Calculated properties

Ca₂Mn₃O₈ (C2/m, #12), gap: HSE06, wavelength: 331, period: 100, width: 30, height: 150 by r²SCAN+U with the gap of HSE06, with independent particles → film's refractive index n at 331 nm 2.73, film's extinction coefficient k at 331 nm 0.08